Simulation summary

r²SCAN predicts that a Zn atom (bonded to 4 O; 3.13 Å from the defect) at an O vacancy (charge 0; the missing O was bonded to 3 In; nearest metals In at 1.7 Å, In at 1.9 Å, In at 2.0 Å, Zn at 3.1 Å and Zn at 3.4 Å) in low-density a-InGaZnO4 (ρ = 4.75 g/cm³) (remark: not checked against measurements; a learned potential made the glass; with the core hole its sign may differ) has an initial-state Zn 1s core-level binding energy shift relative to the Zn average in the defect-free film of 0.18 eV and a Zn 1s binding energy shift without final-state effects, relative to the same atom in the absence of the defect of 0.03 eV.